First-principles data

With WC, we obtain for TaNb2VO10 (Pm) (remark: doubtful: it includes the strain energy of another functional's geometry) a formation energy of -2.57 eV/atom.